- Hf(NMe2)4 adsorbed on GaAs(100)-(2×2), ending in As-S pairs, coverage 0.78 per nm², intact: ωB97M-V//r2SCAN+rVV10 (remark: not checked against measurements; a bond of the surface opens) adsorption energy (negative if bound) -1.42 eV
- m-HfO₂, Os-for-Hf substitution, charge -3, spin 1/2, about C1 symmetry, nucleus: O with 1 Os at 2.08 Å and 3 Hf at 2.10 to 2.22 Å, 2.08 Å from the atom with the most spin: DD-PBE0 on HSE06 geometries (remark: this charge is never the stable one) isotropic ¹⁷O HFCC 1.11 MHz, uniaxial hyperfine constant b of the oxygen-17 nucleus (A∥ = a + 2b) -2.74 MHz, CQ(¹⁷O) -3.00 MHz, N↑ − N↓ in the atom's Voronoi cell 0.009 electrons
- MgCp2 adsorbed on a free monolayer of WS2, coverage 0.72 per nm², intact: r2SCAN+rVV10 Bader net charge on the adsorbed molecule or its fragments 0.04 e, vacuum energy level shift on adsorption -0.20 eV
- Mg at the coincidence interface of Rh(111) with O-terminated α-quartz SiO2(0001), one solute atom per 0.81 nm², matched at 13:4 surface cells, rotated by 13.9°, SiO2 strained by -1.5% and -1.5%: r²SCAN (remark: not checked against measurements; an idealized interface, with no sites tried inside the SiO2; a lower, rearranged form isn't counted; the host has moments that may be an artifact; the fracture surfaces are metastable; the bare oxygen-rich face may have a lower form) surface segregation energy E_seg^surf relative to substitution in bulk Rh, solute on the Rh fracture surface (negative if bound) -0.71 eV
- H-terminated Si₀.₅Ge₀.₅(100)-(2×1) (one H per dimer atom), S atom (in F3S; bonded to 3 F, and to Ge of the surface) of reacted SF4 (split into F3S (on Ge) and F (on Si)), coverage 0.82 per nm²: r2SCAN on r2SCAN+rVV10 geometries (remark: one random arrangement of the alloy; other products may be lower; less sure, as electrons probably drifted into a level that the hole pulls down) Bader charge of S with the core hole (hole charge included) 1.26 e, change in adsorbate Bader electron population from the ground state to the core-hole state (overestimates electron transfer) 0.52
- glassy Ga₂O₃, Ga atom (bonded to 4 O; 2.60 Å from the defect) at interstitial H (charge -1; as H on metal; nearest metals Ga at 1.5 Å, Ga at 2.6 Å, Ga at 3.4 Å, Ga at 3.4 Å and Ga at 3.5 Å): LAK on r2SCAN geometries (remark: such values missed their lab check; a learned potential made the glass; usually not the lowest form at this charge) gallium-71 quadrupolar coupling C_Q -19.9 MHz
- amorphous Zn2SiO4, reaction Si-O + NH3 → Si-NH2 + H-O of one molecule with one Si-O bond, at one 1.6 Å bond picked for a low transition state, with the attacked Si bonded to 4 O, and the leaving O to 1 Si and 1 Zn at an angle of 109° to the bond, in the product: r2SCAN+rVV10 (remark: a learned potential made the glass; other bonds change too) Bader effective charge of the Si being attacked 3.20 e, atoms-in-molecules (AIM) net charge of the leaving oxygen -1.25 e, q_Bader(N of the molecule) -1.65 e, net atomic charge of the transferred H from Bader analysis 0.60 e
- a free-standing (101) film of 6 cation layers cut from tetragonal (P42/nmc) Hf0.5Zr0.5O2, indexed on a 3.6 × 3.6 × 5.2 Å cell, Hf and Zr in alternate planes, bare, doped with 1 Ce for Hf per 45 Å² cell, dopants in the middle layers: r2SCAN on r2SCAN+rVV10 geometries (remark: not checked against measurements) energy of solution per Ce ion, fluorite CeO₂ taken up, monoclinic HfO₂ given off 0.277 eV per Ce, absolute difference in vacuum-level step between the doped and undoped films 0.00 eV
- ALD surface step RhCl(CO)₂* + O* → RhCl(CO)* + CO₂* on Rh(211) with 7.5 nm⁻² of preadsorbed O, 1.07 nm² cell: r2SCAN+rVV10//rev-vdW-DF2 (remark: the same calculation in rev-vdW-DF2 missed its lab check on clean surfaces' barriers; the barrier may be too high, as the path starts above the reactants' lowest state; the layer rearranges into a higher form than its reference, and a lower one may exist; the clean surface's value is doubtful; the barrier may be too low, as DFT didn't follow the whole path; the slab's lower magnetic state isn't used; it binds differently on the clean surface) coverage-induced shift of the transition-state energy from its clean-surface value, both relative to the gas phase 3.17 eV
- AlAs (F-43m) with 6.25% of the Al atoms replaced by Mg (1.4×10²¹ cm⁻³), periodic array of neutral dopants, at the undoped r2SCAN lattice, no spin-orbit coupling: HSE06 on r2SCAN geometries (remark: not checked against measurements) hole Fermi energy Ev − EF of the undoped host at equal hole density in the rigid-band approximation 0.238 eV, density of states at the Fermi energy for a rigid-band model of the pristine host with equal hole density 8.6e+21 per eV per cm³
- a-InGaZnO (In:Ga:Zn = 3:1:1), O atom (bonded to 4 In; 3.39 Å from the defect) at interstitial H (charge -1; as H on metal; nearest metals In at 1.8 Å, In at 1.9 Å, In at 3.1 Å, In at 3.3 Å and Ga at 3.4 Å): r²SCAN (remark: such values missed their lab check; a learned potential made the glass; usually not the lowest form at this charge) C_Q(¹⁷O) 2.00 MHz, quadrupole asymmetry parameter η 0.82
- α-Al₂O₃ (No. 167), O vacancy neighboring a N-for-O substitution, net spin 1 μB at charge +2 and 0 μB at charge +1, in a metastable form at charge +2: r²SCAN (remark: such values missed their lab check) PL FWHM (0 K, electron capture, initial charge +2) 0.78 eV
- monoclinic Al₇BN₈ (No. 8), Pt-for-B substitution, an ordered alloy: HSE nearest-neighbour distance dNN of Pt (neighbour: N), charge +2 1.97 angstrom, off-center displacement of Pt (charge state +2) 0.32 angstrom, nearest-neighbour distance dNN of Pt (neighbour: N), charge +1 2.04 angstrom, off-center displacement of Pt (charge state +1) 0.28 angstrom, nearest-neighbour distance dNN of Pt (neighbour: N), charge 0 2.08 angstrom, off-center displacement of Pt (charge state 0) 0.36 angstrom
- transition state of the gas-phase ligand exchange Rh(Me-amd)(CO)2 + SiH2Cl2 → RhCl(CO)2 + SiH2ClN(C(CH3)(NCH3))(CH3), singlet path; Me-amd: N,N'-dimethylacetamidinate: ωB97X-D3(BJ) incipient Si–N bond distance 1.88 angstrom, Mayer bond order of the incipient Si···N bond 0.68
- bixbyite Y₂O₃, interstitial O neighboring an Al-for-Y substitution, charge +1, spin 1/2, on the Y site with 6 O at a mean 2.28 Å, about C1 symmetry, nucleus: Y with 6 O at 2.22 to 2.36 Å, 2.32 Å from the atom with the most spin: HSE (remark: this charge is never the stable one; the isotropic part lacks core polarization) yttrium-89 principal hyperfine coupling closest to zero 5.33 MHz, ⁸⁹Y HFC principal value (middle in magnitude) 5.54 MHz, ⁸⁹Y HFC principal value (largest in magnitude) 5.88 MHz
- ZrSiO4 (I41/amd), Ta on Si's site, with the pure elements as reservoirs: rev-vdW-DF2 with HSE06 band edges (remark: not converged with the cell's size; not checked against measurements) formation energy ΔEf with the Fermi level at the center of the bandgap 1.73 eV, equilibrium charge state for a mid-gap Fermi level 1 e
- dissociation of adsorbed MoOBr₂ into MoOBr* and Br* on Si-terminated Mo₅Si₃(110): harmonic transition-state theory on optB88-vdW//rev-vdW-DF2 (remark: the same calculation in rev-vdW-DF2 missed its lab check on barriers) decadic logarithm of the forward rate coefficient in s⁻¹ at 200 °C 3.6, decadic logarithm of the forward rate coefficient in s⁻¹ at 300 °C 5.4, decadic logarithm of the forward rate coefficient in s⁻¹ at 400 °C 6.6, log10 of the backward rate constant in site⁻¹ s⁻¹ at 300 °C and unit coverages 3.4
- W diffusion along the Σ11 (113)[1-10] symmetric tilt grain boundary in fcc Ir: GGA-PBEsol (remark: the same calculation in r2SCAN missed its lab check) sum of migration energy along [11̄0] and any defect formation energy 3.15 eV, sum of migration energy along [332̄] and any defect formation energy 4.53 eV, minimum activation energy over directions, referenced to bulk diffusion -2.01 eV, effective boundary activation energy with segregation, Qgb + E_seg, minus the bulk activation energy (lowest-Q direction) -2.07 eV
- zinc blende AlN co-doped with 16.7% Ga and 16.7% Y on the cation sites, stress-free, one quasi-random Al32Ga8Y8N48 cell: r²SCAN (remark: not checked against measurements) unit-cell edge length a 4.535 angstrom
- Ga vacancy near the interface of a HfO₂ layer on a GaN(0001) substrate, 3.5 Å into the GaN from interface 1, the Ga face, (0001), of GaN against HfO2, at a site bonded to 4 N, Fermi level at the VBM of GaN, against α-Ga: r²SCAN (remark: one site in one model; the defect moves or rebonds away from this site; includes a wider rearrangement of the stack; not checked against measurements) ΔHf (q = +3) 3.79 eV, ΔHf (q = +2) 4.55 eV
- cubic GaSb (No. 216), interstitial fluorine at the 30° Shockley partial with an gallium core, Burgers vector 1/6⟨112⟩, line along ⟨110⟩, glide plane (111), core structure: glide set, with its core atoms paired along the line, one defect per 17.3 Å of line: r²SCAN (remark: this method missed its lab check in Si; includes the potential of a charged line, which depends on the cell) Eb to the dislocation (Eb > 0 attractive), EF at midgap, q_core = +1, q_bulk = -1 1.28 eV
- amorphous Si3N4 with 4.3 F and 4.3 NH per nm², etch step F2(g) → F (on a further H) + F (on a further N), with the surface's N-H parted, which frees HF (the first reaction of F2 near the Si-N back bond of (*N)3SiF), near the site: one N that starts bonded to Si at 1.74, Si at 1.77 and Si at 1.79 Å, 1.16 nm² cell: rev-vdW-DF2//r2SCAN+rVV10 (remark: not checked against measurements; one patch of a glass that a learned potential made; one site of one small amorphous model; the surface is metastable, as it has a lower form) adsorption energy E_ads before reaction (negative = exothermic) -0.37 eV
- an extra Cl atom in amorphous Ta50N32O18, in one cell, at the highest saddle of the easiest endless path, with nearby atoms Ta 2.30, Ta 2.33, Ta 2.45, N 2.48, N 2.62, Ta 2.65, Ta 2.90 Å away, without zero-point energy: PBEsol on rescaled r2SCAN geometries (remark: not checked against measurements; a cell of the glass isn't fully settled; the settled glass's own saddles weren't calculated, which makes the barrier unsure; a most stable site has a host atom moved to another place, and a lower one may have been missed; an unconverged hop may be higher; for H in metallic glasses such barriers are mostly above the measured ones; a learned potential made the glass) diffusion activation energy 5.19 eV
- O-deficient, Gd-doped monoclinic HfO₂ (P21/c), 6.25% of cation sites holding Gd and 1.56% of O sites empty for charge neutrality, clamped to the polar phase's (111) plane at 0% biaxial strain, in its own lowest orientation, one quasi-random Hf30Gd2O63 cell: GGA-PBEsol (remark: not checked against measurements; the monoclinic phase is strongly distorted) relative energy with respect to the ferroelectric Pca2_1 film 31.5 meV per formula unit
- substitutional Pt on the Ta site in amorphous Ir₄₅Ta₅₅, mean over sites: PBEsol on r2SCAN geometries (remark: not checked against measurements; a learned potential made the glass; only 2 sites gave a value) substitutional formation energy referenced to bulk Pt and bulk Ta -0.51 eV
- t-HfO₂:Lu (P42/nmc) with 6.25% Lu on the cation sublattice and 1.56% charge-compensating V_O on the O sublattice, clamped to the polar phase's (111) plane at -2% biaxial strain, in its own lowest orientation, one quasi-random Hf30Lu2O63 cell: r²SCAN (remark: not checked against measurements; the tetragonal cell is distorted, and is tetragonal only on average) shortest cell edge in the pseudocubic setting 5.081 angstrom, intermediate pseudo-cubic cell parameter 5.096 angstrom, longest cell edge in the pseudocubic setting 5.233 angstrom
- monoclinic ZrO2 (P21/c), Pt on Zr's site, net spin 1 μB at charge -1 and 0 μB at charge -2, in a metastable form at charge -2: r²SCAN (remark: one charge is never the lowest (negative U)) generalized coordinate change ΔQ, charge states -1/-2 2.79 amu^½ Å, largest atomic displacement between the -1 and -2 charge states 0.39 angstrom
- alpha-GaN, Sn-for-Ga substitution neighboring a Mn-for-Ga substitution, charge 0, spin 5/2, about C1 symmetry, nucleus: Sn with 4 N at 2.00 to 2.05 Å, part of the defect, 3.24 Å from the atom with the most spin: r2SCAN on HSE06 geometries (remark: the isotropic part lacks core polarization) isotropic ¹¹⁹Sn hyperfine coupling constant A_iso -33.4 MHz, anisotropic ¹¹⁹Sn hyperfine coupling constant b (A∥ = a + 2b) -1.17 MHz
- Si(100)-(2×1)-H phase with all dimers doubly occupied as H–Si–Si–H, band of the Si-H stretch of SiH bonded to three Si (3 modes per cell) at the reacting site before the step Si-H* + CoCp2 → Si-C5H5* + CoH(C5H5), 1.2 nm² cell: r2SCAN+rVV10 harmonic vibrational frequency (intensity-weighted average) 2157 cm⁻¹, anharmonic wavenumber estimated from a Morse potential 2076 cm⁻¹, harmonic frequency with H replaced by D 1551 cm⁻¹
- H_i near the interface between amorphous SiO₂ and β-Ga₂O₃(2̄01), 1.5 Å into the amorphous SiO2 from interface 2, bonded to 1 O at charge +1, bonded to 1 Ga at charge -1: r²SCAN (remark: one site in one model; a metastable level in HSE06; the H stays a proton, with its electrons on the stack's own atoms; the same calculation in HSE06 missed its lab check) charge transition level (CTL) 0/-1 with the β-Ga₂O₃ VBM set to zero 1.94 eV
- hydroxylated α-cristobalite SiO₂(101) (single silanols, 4.9 OH/nm²), band of the antisymmetric C-H stretch of CH2 bonded to C and O (3 modes per cell) at the reacting site after the step O-H* + Hf(OEt)4 → O-Hf(OEt)3* + EtOH, 1.6 nm² cell: rev-vdW-DF2 (remark: not checked against measurements; the product may have lower forms) IR intensity per cell with the field normal to the surface 3.7 km/mol
- tetragonal AlTi (No. 123), L10 structure, in uniaxial strain normal to (100), lateral lattice held: r²SCAN (remark: run without spin, though a magnetic state lies lower at the highest stress) volumetric strain at a tensile strain of 1.2% 1.2 %, volumetric strain at a tensile strain of 3% 3.0 %, volumetric strain at a tensile strain of 6% 6.0 %, volumetric strain at a tensile strain of 9% 9.0 %, volumetric strain at a tensile strain of 12% 12.0 %, volumetric strain at a tensile strain of 15% 15.0 %